DFT results

Formula  Symmetry  Case  measured  Functional  Remark  Result
Pb3Si5  Pmm2  -1% biaxial strain in the (001) plane  -  DFT (r2SCAN)  -  maximum first-shell Si–neighbour separation r_max 2.662 Å; strain perpendicular to the (001) plane 1.152 %
GaB4N3Sb2  R3m  -  -  DFT-PBEsol  -  cell volume per atom 11.7 Å³ per atom
SnGeSi2O8  P2/m  +1% uniaxial strain along [010]  -  DFT-PBE  -  lowest optical-branch frequency at the BZ center (negative for an imaginary mode) 145.9 cm⁻¹; average ε_∞ 4.101; long-wavelength refractive index n_∞ averaged over polarisation directions 2.025
HfSi3O8  C2  -  -  DFT-PBE  -  cell volume per atom 18.3 Å³ per atom
BiNa2O12SbSr6  R-3  -  -  DFT-PBE  -  theoretical smallest valence-to-conduction band gap at the same k-point 2.196 eV
Hg2MgSe4Zn  I-42m  -  -  SevenNet-l3i5 (machine-learned potential)  -  cell volume per atom 28.1 Å³ per atom
W  -  -  bulk modulus 311.5 GPa  DFT-PBE  -  compression modulus 306 GPa
La2HfN2Te2  P-6m2  -  -  DFT (r2SCAN)  -  density ρ 7.533 g/cm^3; ⟨d_NN⟩ 2.585 Å; lattice constant a 3.745 Å; unit-cell parameter c 13.42 Å; mean bond length between the Te site and its 4 nearest neighbours 3.075 Å
Al2Co3Pt3  Fmmm  no spin  -  DFT-PBEsol  -  cell volume per atom 12.7 Å³ per atom
AsBiSe2Te  -  ultrathin sheet  -  GLLB-SC  -  theoretical smallest valence-to-conduction band gap at the same k-point 1.985 eV
Pb3Zr2TiO9  Amm2  -  -  DFT-PBE  -  theoretical smallest valence-to-conduction band gap at the same k-point 2.778 eV
CrMnTe2  Pnnm  +1.5% biaxial strain in the (001) plane, other dimensions held  -  DFT (LDA)  -  ⟨d_NN⟩ 2.687 Å; distance from tellurium to the closest atom in its first coordination shell 2.685 Å; maximum first-shell Te–neighbour separation r_max 2.706 Å
Hg2SeTe  R3m  -  -  DFT (LDA)  -  arithmetic mean of the Voigt and Reuss shear moduli 14.06 GPa; VRH Young's modulus 38.62 GPa; elastic modulus C11 74.37 GPa; elastic modulus C12 40.69 GPa; elastic modulus C13 36.22 GPa; elastic modulus C33 80.83 GPa
InAlO3  P63/mmc  -1.5% biaxial strain in the (0001) plane  -  DFT (r2SCAN)  -  hole eff. mass (directional harmonic avg.) 1.595 m0; E(ε) − E(0) 5.982 meV per atom; direction-averaged in-plane stress σ_ip (positive for tension) -5.668 GPa
O6Sr2VY  Fm-3m  -  -  TPSS  doubtful: it includes the strain energy of another functional's geometry  ΔE_f -2.95 eV atom⁻¹
Ag2CuIn  P3m1  +4.5% shear strain between [11-20] and [0001]  -  DFT-PBEsol  -  average DOS within approximately ±0.2 eV of the Fermi level 0.282 states/eV per atom; mean Fermi velocity ⟨v_F⟩ 10.08 10⁵ m/s; E(ε) − E(0) 3.604 meV per atom; shear stress τ 1.456 GPa
hexagonal diamond (C)  -  -  C (diamond, Fd-3m): Debye temperature 2200 K (approximate)  DFT (r2SCAN)  -  Θ_D (elastic) 2285 K
Li2LuInO4  I-4m2  -  -  DFT-PBEsol  doubtful  ⟨d_NN⟩ 2.182 Å; unit-cell parameter c 9.488 Å; mean bond length between the Lu site and its 6 nearest neighbours 2.203 Å
BaCd2Sb2  P-3m1  -  -  PET-OMAD-S (machine-learned potential)  -  arithmetic mean of the Voigt and Reuss shear moduli 13.23 GPa; VRH Young's modulus 35.72 GPa; elastic modulus C11 72.28 GPa; elastic modulus C12 26.27 GPa; elastic modulus C13 26.78 GPa; elastic modulus C33 55.68 GPa
CoFeNiPt  Pmmm  -  -  DFT (LDA)  -  cell volume per atom 11.6 Å³ per atom
Eu5MgSb3  P63/mcm  -  -  PBE+U  -  largest atomic spin magnetic moment 6.820 μB
N2SnZn  P-6m2  -  -  r²SCAN+D3(BJ)-ATM  -  cell volume per atom 14.6 Å³ per atom
FePtSb  P-62m  at 6 GPa  -  DFT-PBEsol  -  average DOS within approximately ±0.2 eV of the Fermi level 1.227 states/eV per atom; spin polarization ratio near the Fermi energy -57.25 %; largest atomic spin magnetic moment 2.354 μB
NbCd  Pmma  +1% biaxial strain in the (001) plane  -  DFT (r2SCAN)  -  lattice constant a 4.903 Å; lattice parameter b 2.913 Å; unit-cell parameter c 5.403 Å; density ρ 8.836 g/cm^3; ⟨d_NN⟩ 2.834 Å; distance from cadmium to the closest atom in its first coordination shell 2.877 Å
BiNb  I41md  +1.6% biaxial strain in the (001) plane, other dimensions held  -  DFT-PBE  without LO-TO splitting  maximum zone-center phonon frequency (no LO-TO splitting) 187 cm⁻¹
GaGeHSr  P3m1  -1% biaxial strain in the (10-10) plane  -  DFT-PBEsol  -  lowest optical-branch frequency at the BZ center (negative for an imaginary mode) 121.4 cm⁻¹
AlC3V4 MAX phase  -  +3% biaxial strain in the (0001) plane  -  WC  -  theoretical band gap E_g 0.00 eV
MnO4Rh2  Fd-3m  -  -  DFT (r2SCAN)  -  largest atomic spin magnetic moment 3.941 μB
FeRu  Pm-3m  -  -  DFT-PBEsol  not the ground state  cell volume per atom 12.4 Å³ per atom
Zn2STe  P3m1  +3.38% shear strain between [1-100] and [11-20]  -  RPBE+D3  -  m_e* 0.12 m0
CuMgO2  P3m1  -  -  CHGNet 0.3.0 (machine-learned potential)  -  cell volume per atom 11.9 Å³ per atom
FeSi-type OsSi  P213  -  band gap 0.34 eV (direct)  hybrid DFT (HSE06)  -  theoretical band gap E_g 1.14 eV